Calculations on trigonal Al4In2N5Sb (P3m1) (at 3 gigapascals) with SCAN yield a density of states N(E) averaged over approximately EF ± 0.4 eV of 0.105 states/eV per atom.

With PBE, we obtain for monoclinic LiNbOS (Pm) a density of states N(E) averaged over approximately EF ± 0.4 eV of 0.378 states/eV per atom and a configurational energy (Pmm2 ordering taken as zero) of 26.26 meV/atom.

With PBE, we obtain for trigonal yttrium scandium nitride (YSc2N3) (P-3m1) (+1% isotropic strain within the (0001) plane) a density of states N(E) averaged over approximately EF ± 0.4 eV of 0.037 states/eV per atom.

With r2SCAN, we obtain for WFe (Cmmm) (-1.2% biaxial strain in the (001) plane) a density of states N(E) averaged over approximately EF ± 0.4 eV of 0.642 states/eV per atom and a largest local magnetic moment (spin contribution) of 2.391 μB.

With LDA, we obtain for orthorhombic Mn-Fe-Pt-Ni compound MnFe2Pt2Ni7 (Pmmm) (fixed MnFe2Co2Ni7 cell) a density of states N(E) averaged over approximately EF ± 0.4 eV of 0.947 states/eV per atom, a spin polarisation of the electronic states near the Fermi level of -26.16 % and a largest local magnetic moment (spin contribution) of 3.049 μB.

Calculations on hexagonal Mg-Co-Ga compound MgCo6Ga6 (P6/mmm) with PBE yield a density of states N(E) averaged over approximately EF ± 0.4 eV of 0.940 states/eV per atom, a spin polarisation of the electronic states near the Fermi level of -52.53 % and a largest local magnetic moment (spin contribution) of 0.606 μB.

Calculations on C14 Mn2Ti ((0001)-plane biaxial strain: +2%, cell clamped out of plane) with PBE yield a density of states N(E) averaged over approximately EF ± 0.4 eV of 1.399 states/eV per atom, an E_strained − E_unstrained of 14.64 meV/atom and a mean in-plane stress σ∥ (positive = tensile) of 9.038 GPa.

With r2SCAN, we obtain for Ta2NbC3 (P-6m2) a density of states N(E) averaged over approximately EF ± 0.4 eV of 0.417 states/eV per atom.

Calculations on hexagonal hafnium zirconium nitride (Hf5ZrN6) (P-6m2) with r2SCAN yield a density of states N(E) averaged over approximately EF ± 0.4 eV of 0.234 states/eV per atom.

With PBE, we obtain for trigonal C5PbSi5Sn (P3m1) (+1.6% isotropic strain within the (0001) plane) a density of states N(E) averaged over approximately EF ± 0.4 eV of 0.135 states/eV per atom.

Calculations on tetragonal Zr-Ti-Cu compound ZrTiCu2 (P4mm) (+0.5% isotropic strain within the (001) plane) with PBEsol (remark: doubtful) yield a density of states N(E) averaged over approximately EF ± 0.4 eV of 1.113 states/eV per atom.

Calculations on trigonal tin silicide (Sn7Si5) (P3m1) (at 1.5 gigapascals) with r2SCAN yield a density of states N(E) averaged over approximately EF ± 0.4 eV of 0.158 states/eV per atom.

Calculations on tetragonal lithium iron arsenide (LiFeAs) (P4/nmm) with PBE yield a density of states N(E) averaged over approximately EF ± 0.4 eV of 0.629 states/eV per atom and a largest local magnetic moment (spin contribution) of 0.422 μB.

With r²SCAN+D3(BJ), we obtain for orthorhombic tantalum molybdenum sulfide (TaMo3S8) (Imm2) (+4.5% isotropic strain within the (010) plane) a density of states N(E) averaged over approximately EF ± 0.4 eV of 0.240 states/eV per atom, an E_strained − E_unstrained of 58.88 meV/atom and a mean in-plane stress σ∥ (positive = tensile) of 10.93 GPa.

Calculations on monoclinic tungsten tantalum nitride (WTa5N6) (C2/m) with r2SCAN yield a density of states N(E) averaged over approximately EF ± 0.4 eV of 0.287 states/eV per atom.

With SCAN, we obtain for cubic hafnium niobium oxide (Hf3NbO8) (Pm-3m) (at 1.5 gigapascals) (remark: doubtful: the average over energy may be far from the value at the Fermi level itself, and can even change the other way) a density of states N(E) averaged over approximately EF ± 0.4 eV of 0.330 states/eV per atom.

With PBE, we obtain for trigonal titanium vanadium tin selenide (Ti2VSnSe8) (P-3m1) (-2.4% isotropic strain within the (0001) plane) a density of states N(E) averaged over approximately EF ± 0.4 eV of 0.399 states/eV per atom, a spin polarisation of the electronic states near the Fermi level of 29.36 % and a largest local magnetic moment (spin contribution) of 1.515 μB.

With WC, we obtain for rhombohedral tantalum niobium carbide (TaNbC2) (R-3m) a density of states N(E) averaged over approximately EF ± 0.4 eV of 0.327 states/eV per atom.

Calculations on Mn3CuF8 (P-42m) with PBEsol (remark: doubtful) yield a density of states N(E) averaged over approximately EF ± 0.4 eV of 0.432 states/eV per atom and a spin polarisation of the electronic states near the Fermi level of 41.42 %.

With rSCAN, we obtain for monoclinic titanium tantalum silicide (TiTaSi4) (C2/m) a density of states N(E) averaged over approximately EF ± 0.4 eV of 0.379 states/eV per atom.

With RPBE, we obtain for monoclinic Ge3Si2Sn (Cm) a density of states N(E) averaged over approximately EF ± 0.4 eV of 0.076 states/eV per atom and a total energy with respect to the Cm configuration with 44% unlike-atom pairs of 3.467 meV/atom.

Calculations on hexagonal hafnium silicide (Hf5Si3) (P63/mcm) with LDA yield a density of states N(E) averaged over approximately EF ± 0.4 eV of 0.461 states/eV per atom.

Calculations on tetragonal lithium copper sulfide (Li2CuS2) (P-4m2) (P-4m2 ordered phase, 67% dissimilar pairs) with vdW-DF2 yield a density of states N(E) averaged over approximately EF ± 0.4 eV of 0.574 states/eV per atom.

Calculations on orthorhombic cesium sodium cadmium antimonide (CsNaCd8Sb6) (Pmmm) with PBE yield a density of states N(E) averaged over approximately EF ± 0.4 eV of 0.173 states/eV per atom.

Calculations on TiMoS5 (Pmn21) (at 4 GPa) with PBEsol yield a density of states N(E) averaged over approximately EF ± 0.4 eV of 0.571 states/eV per atom.

With WC, we obtain for tetragonal Co-Ni-Al compound CoNi2Al3 (P4/mmm) (-1% isotropic strain within the (001) plane) a density of states N(E) averaged over approximately EF ± 0.4 eV of 0.506 states/eV per atom and a largest local magnetic moment (spin contribution) of 0.001 μB.

Calculations on monoclinic CoGe4Ni7Si4 (Pm) ((010)-plane biaxial strain: +2%, cell clamped out of plane) with PBEsol yield a density of states N(E) averaged over approximately EF ± 0.4 eV of 0.319 states/eV per atom, an E_strained − E_unstrained of 10.09 meV/atom and a mean in-plane stress σ∥ (positive = tensile) of 6.257 GPa.

With PBE, we obtain for monoclinic Ge3PbSi2 (Cm) (fixed SnSi2Ge3 cell) a density of states N(E) averaged over approximately EF ± 0.4 eV of 0.087 states/eV per atom, a polycrystalline shear modulus in the Voigt-Reuss-Hill approximation of 38.18 GPa and an isotropic Young's modulus in the Voigt–Reuss–Hill (VRH) scheme of 95.71 GPa.

Calculations on hexagonal GePd4Si (P-6) (-0.75% isotropic strain within the (0001) plane) with PBE yield a density of states N(E) averaged over approximately EF ± 0.4 eV of 0.229 states/eV per atom, an E_strained − E_unstrained of 0.879 meV/atom and a mean in-plane stress σ∥ (positive = tensile) of -1.157 GPa.

Calculations on tetragonal ruthenium cobalt nickel silicide (RuCoNi2Si8) (P4mm) with LDA yield a density of states N(E) averaged over approximately EF ± 0.4 eV of 0.300 states/eV per atom.

With r²SCAN+D3(BJ), we obtain for trigonal Sb4SeTe (P-3m1) (fixed Bi4TeSe cell) (remark: doubtful) a density of states N(E) averaged over approximately EF ± 0.4 eV of 0.467 states/eV per atom.

Calculations on orthorhombic titanium cobalt nickel silicide (TiCo2NiSi2) (Pmc21) (uniaxially strained by -3% along [100]) with PBEsol yield a density of states N(E) averaged over approximately EF ± 0.4 eV of 0.668 states/eV per atom, an E_strained − E_unstrained of 4.660 meV/atom and a stress along the uniaxial loading direction (positive for tension) of -4.363 GPa.